First-principles data

o-hafnia in Pca2$_{1}$, Zr–O complex ($\mathrm{Zr_{Hf}}$–$\mathrm{O_{i}}$), charge 0, at a 3-fold site of O, C1 symmetry, local vibrational mode: the only one, mainly a stretch of O-O; r²SCAN (remark: its lab check passed, but had no case like this); harmonic wavenumber shift Δν on substituting ¹⁸O for ¹⁶O at the defect's oxygen site: -28.5 cm-1; change in harmonic vibrational wavenumber when one ¹⁶O located 1.45 Å from the defect's oxygen is replaced by ¹⁸O: -23.2 cm-1